Simulation summary

1. potassium zinc fluoride (K₄ZnF₆) (R3̄c): phonons at Γ and the response to a field (r2SCAN) static dielectric constant used in AMSET 6.2, effective polar phonon energy 39 meV
2. scandium iron silicide (Sc₂Fe₃Si) (P6₃/mmc), (112̄0) surface: r2SCAN surface energy 2.12 J m-2
3. Zn5SeS4 (I-4), temperature: 300: Boltzmann equation in r2SCAN r2SCAN BTE lattice thermal conductivity at room temperature, averaged over x, y and z 23.14 W/(m K), 300 K lattice thermal conductivity (LTC) in the lowest-κ direction from r2SCAN Boltzmann transport calculations 21.85 W/(m K), anisotropy factor κ_lat(max)/κ_lat(min) at room temperature from the BTE with the r2SCAN meta-GGA 1.09, mean relative phonon linewidth at room temperature (BTE, r2SCAN) 1.55 %, fractional contribution of intermode tunnelling to κ_ph at room temperature from the phonon Boltzmann equation in r2SCAN 0.76 %
4. titanium manganese antimonide (Ti₅MnSb₂) (I4/mcm): r2SCAN enthalpy of formation -0.45 eV atom⁻¹
5. cadmium beryllium sulfide (Cd₄BeS₅) (I4̄), gap: HSE06, wavelength: 589, thickness: 30: r2SCAN with independent particles and HSE06's gap spread of the absorption onset energy E_onset between polarisations 0.02 eV, optical absorption coefficient α at 589 nm 0.00 per μm, photovoltaic efficiency limit for an absorber thickness of 30 nm 2.25 %, IPA optical dielectric constant 5.28
6. Ti5Te4 (I4/m), gap: HSE06, wavelength: 193, period: 100, width: 30, height: 150: PBEsol, with independent particles real part of the film's complex refractive index at 193 nm 1.94, k (film, λ = 193 nm) 2.19
7. N2 Na1 P1 (I4̄2d), temperature: 300: Boltzmann equation in PET-MAD, on a structure that the potential relaxed and DFT didn't isotropic average of the lattice thermal conductivity κ_l at room temperature from MLP-based BTE calculations 14.69 W/(m K), κ_L along the highest-κ_L direction (BTE, MLIP, 300 K) 16.39 W/(m K), min. principal κ_L (300 K, BTE, MLIP) 11.30 W/(m K), lattice thermal conductivity anisotropy ratio κ_max/κ_min at room temperature (BTE, machine-learned potential) 1.45, orientation-averaged phonon thermal conductivity at room temperature excluding phonon-isotope scattering (BTE with MLIP force constants) 14.70 W/(m K), mean frequency-normalised phonon linewidth at room temperature from MLIP-based Boltzmann transport 1.45 %
8. Mg1 Si1 Te4 Tl2 (I4̄2m): HSE06 calculated E_g 1.15 eV
9. lithium zirconium arsenide (Li₁₁ZrAs₅) (Cm): r2SCAN (remark: without LO-TO splitting) highest optical phonon frequency at Γ 479 cm⁻¹
10. CdP4 (P21/c): r2SCAN electronic dielectric permittivity ε_el (r2SCAN meta-GGA) 11.28
11. Ba2ScSbO6 (Fm-3m): r2SCAN volume 13.9 Å³ per atom
12. Sr2Co2Ge2N (C2/m): r2SCAN+DMFT at 600 K with no U on the anions and a fixed double counting, paramagnetic, from the conductivity under 0.5 eV ħω_p (DMFT, σ(ω) integrated from 0 to 0.5 eV) 3.55 eV
13. holmium sulfide (Ho₅S₇) (C2/m): r2SCAN minimum directional plasma frequency 0.97 eV, largest principal plasma frequency 3.39 eV, ω_p (E ∥ a) 1.56 eV, ħω_p,b 3.39 eV, c-axis plasma frequency 1.09 eV, rms Fermi velocity 6.23 10⁵ m/s
14. intermetallic Fe₅Ir(331) surface (Cmmm): r2SCAN work function 4.22 eV
15. monoclinic lithium carbonate: r2SCAN largest principal value of the r2SCAN BTE lattice thermal conductivity tensor at room temperature 9.35 W/(m K)
16. silver iron vanadium oxide (AgFeV₂O₇) (P1̄): r2SCAN calculated E_g 1.31 eV
17. Ca1 Ga2 Ge1 N4 (I4̄2m): r2SCAN r2SCAN-BTE κ_l ∥ a at room temperature 27.58 W/(m K), phonon thermal conductivity along b at room temperature from r²SCAN Boltzmann transport calculations 27.58 W/(m K), phonon thermal conductivity along the c axis at room temperature from r2SCAN Boltzmann transport calculations 23.12 W/(m K), mean free path above which phonons carry half of the heat at room temperature (Boltzmann transport, r²SCAN) 91.8 nm, direction-averaged phonon thermal conductivity of the isotopically pure crystal at room temperature from the Boltzmann transport equation with r2SCAN 26.82 W/(m K), four-phonon scattering fraction for heat-carrying modes at room temperature from the Boltzmann transport equation with r2SCAN 4.2 %
18. calcium zirconium oxide (Ca₂Zr₇O₁₆) (R3̄): r2SCAN net spin moment 0.00 μ_B/atom
19. sodium copper titanium sulfide (NaCuTiS₃) (Pnma): r2SCAN+rVV10 calculated E_g 0.26 eV
20. thulium indium antimonide (Tm₁₀In₃Sb₃) (P6̄2m): r2SCAN+rVV10 (remark: 4f moments left out; the magnetic order is undecided) maximum local magnetic moment 0.07 μB, net magnetization 0.03 T, magnitude of the spin polarisation of the Fermi-level density of states 19 %, ferromagnetic stabilization energy relative to the lowest competing magnetic order 2 meV per magnetic atom
21. magnesium molybdenum oxide (MgMo₂O₄) (Fd3̄m), (100) surface: r2SCAN+U (remark: may be polar) surface energy 1.89 J m-2
22. indium vanadium oxide (In₂VO₅) (Pna2₁): r2SCAN+U enthalpy of formation -2.14 eV atom⁻¹
23. iridium silicide (IrSi₂) (Fm3̄m): r2SCAN ρ_calc 9.02 g/cm³, energy relative to the most stable decomposition products 58 meV per atom, atomization energy per atom 6.02 eV atom⁻¹, total DOS at the Fermi energy 0.31 per eV per atom
24. Li2 S4 Si1 Zn1 (Pc), temperature: 300, mass of: Si, mass: 118.7: Boltzmann equation in r2SCAN, with Si's mass set to 118.7 average lattice thermal conductivity at room temperature (BTE, r2SCAN) with the atomic mass of one element changed 7.94 W/(m K), lattice thermal conductivity along the most conductive direction at room temperature (BTE, r2SCAN, atomic mass of one element changed) 8.94 W/(m K), minimum over directions of the lattice thermal conductivity κ_l at room temperature from r2SCAN Boltzmann transport with mass substitution on one element 7.09 W/(m K), lattice thermal conductivity anisotropy κ_max/κ_min at room temperature with one element's mass changed (BTE, r2SCAN) 1.26, direction-averaged κ_L at room temperature without isotope scattering (r2SCAN phonon BTE, modified atomic mass for one element) 8.10 W/(m K), average frequency-normalised phonon broadening at room temperature from Boltzmann transport in r2SCAN with a modified mass for one element 1.47 %
25. Ag3Mg2SbO6 (R-3c): r2SCAN net spin moment 0.00 μ_B/atom
26. vanadium tungsten manganese boride (VW₂MnB₄) (Pmm2): r2SCAN enthalpy of formation -0.55 eV atom⁻¹
27. intermetallic Pd₂Au₃In₃ (P6̄2m): r2SCAN+rVV10 bulk modulus B_0 129 GPa
28. chalcopyrite CdGeAs2 (I-42d), temperature: 300: HSE06 HSE06-BTE ratio of four-phonon to total scattering for heat-conducting modes at room temperature 12.1 %, mean free path above which phonons carry half of the heat at room temperature (Boltzmann transport, HSE06) 255.5 nm
29. HfGeTe3 (Pnma): r2SCAN calculated E_g 0.34 eV
30. calcium praseodymium silicide (CaPrSi₃) (P2₁/m): r2SCAN (remark: 4f moments left out) net spin moment 0.00 μ_B/atom
31. B2 YIn (Pm-3m): anisotropic Eliashberg theory in r2SCAN anisotropic Eliashberg T_c (r2SCAN, with any spin-orbit correction) 0.0 K
32. calcium rhodium oxide (CaRh₂O₄) (Pnma): r2SCAN, of the electrons alone, at long wavelengths index of refraction (n) 2.803, birefringence 0.181